Simulation summary

BaCaPBr (R3m) | r²SCAN+rVV10 | Bader volume averaged over Ba sites: 28.8 Å³ | Bader volume averaged over Ca sites: 15.2 Å³ | Bader volume averaged over P sites: 40.6 Å³ | Bader volume averaged over Br sites: 41.6 Å³